Calculated properties

* Sr2NiPt (R3m): r2SCAN+rVV10 states at Fermi level with spin-orbit coupling 0.38 per eV per atom
* monoclinic gallia, Zn–Al complex (Zn_Ga–Al_Ga): HSE06 hybrid DFT (remark: shallow levels aren't counted) highest stable charge 1 e, lowest stable charge -1 e
* Ti3GaN (Cmcm), (130) surface, ending in Ga over 3 Ti: r2SCAN meta-GGA tensile surface stress averaged over directions 2.1 N/m
* V2Fe3Ge2 (R3m), (01-12) surface, ending in half a plane of Fe over 2 V, from the bulk band edges: r2SCAN meta-GGA electron affinity 3.77 eV
* C26H36Cd2N2S6 (P-1), (010) surface, 2 H termination above H, from the bulk band edges: r2SCAN+rVV10 ionization energy 4.35 eV
* SbB2O4F (P3_2), (10-10) surface, F termination above O and SbB, from the bulk band edges: HSE06 hybrid DFT ionization energy 8.58 eV
* quartz (silicon dioxide) (P3_221), Cu–C complex (Cu_i–C_O): HSE06 hybrid DFT binding energy (positive if they attract) (C_O(+1) + Cu_i(+1) → C_O–Cu_i(+2)) 0.27 eV, binding energy (positive if they attract) (C_O(0) + Cu_i(+1) → C_O–Cu_i(+1)) 1.00 eV, binding energy (positive if they attract) (C_O(-1) + Cu_i(+1) → C_O–Cu_i(0)) 2.98 eV, binding energy (positive if they attract) (C_O(-2) + Cu_i(+1) → C_O–Cu_i(-1)) 3.39 eV
* TbRuB2 (Pnma), (100) surface, ending in Tb over 2 B: r2SCAN meta-GGA surface energy 2.34 J/m²
* Ba3P2O (Pbam), (010) surface, Ba termination above O, from the bulk band edges: HSE06 hybrid DFT (remark: The ionisation energy lies outside the usual range, so it may be wrong) ionization energy 1.48 eV
* C14 Laves phase TiFe2 (P63/mmc), (0001) surface, ending in 3 Fe over Ti and, on the other side, ending in Ti over Fe: r2SCAN meta-GGA mean surface energy 2.61 J/m², mean tensile surface stress averaged over directions 1.0 N/m
* Ba2Ga6O11 (Pnnm), interstitial O (O_i), defect formation energy minimized over growth conditions: r2SCAN with HSE06 band edges (remark: further charges may be stable) formation energy with Fermi level at valence band top (charge 0) 2.04 eV, formation energy with Fermi level at valence band top (charge -1) 4.85 eV, formation energy with Fermi level at valence band top (charge -2) 7.25 eV
* Zn2SiO4 (I-42m), (100) surface, ending in 2 O over Zn2Si, from the bulk band edges: HSE06 hybrid DFT ionization energy 9.60 eV
* polar orthorhombic hafnium dioxide, migration of the S_O–Va_O pair, q=0: HSE06 hybrid DFT (remark: At the highest saddle the closed shell isn't the lowest electronic state) migration barrier (along [1 0 0]) 2.83 eV, top of the highest hop in which the guest moves 1.87 eV
* beta-C2S (P2_1/c), Ca-site Li (Li_Ca), on the 4e position, fractional coordinates 0.3, 0.66, 0.57: r2SCAN with HSE06 band edges (remark: further charges may be stable) unpaired electrons (charge 0) 1, unpaired electrons (charge -1) 0.00
* Ca2MnHfO6 (P21/c), (001) surface, ending in 2 O over MnHf, from the bulk band edges: HSE06 hybrid DFT electron affinity 3.53 eV
* NbIr (Pmma), (001) surface, Ir termination above 2 Nb: r2SCAN meta-GGA work function 4.55 eV